Simulation summary

Crystal  Space group  Case  Theory  Calculated band gap [eV]
Tl2ZrCl4IBr  Cm  +4.5% biaxial strain in the (001) plane, other dimensions held  DD-r²SCANH  4.67
trigonal BaBiNiO6  #149  -  DFT-HSE06  0.00